Computed values

crystal, space group, system, theory, remark, result
C5Si4W, R3m, "P replacing Si (site 4 of 4), site fraction 1/16", r²SCAN, "doubtful: the cells may differ in a second way, such as a distortion that only some of them made, so their differences needn't come from the stated change", "near-Fermi-level density of states (DOS, window half-width ≈ 0.4 eV) 0.213 states/eV per atom"
CdCl2, R-3m, "sheet, 3 layers", rev-vdW-DF2, -, cleaving energy 0.2 J/m^2